When a ferroelectric Pca2_1 Hf0.5Zr0.5O2(001) film sandwiched between W(110) electrodes under short-circuit conditions (8 cation planes thick, ordered alloy, bcc W strained to fit the film, abrupt single-domain model, polarization counted from cubic fluorite, with 1/2 O removed and 1/2 N added for each outermost cation at its top interface, polarized toward the top interface) is calculated with RPBE on r2SCAN+rVV10 geometries (remark: not checked against measurements), the top-contact Schottky barrier for electrons minus that of the stoichiometric contact is -0.70 eV.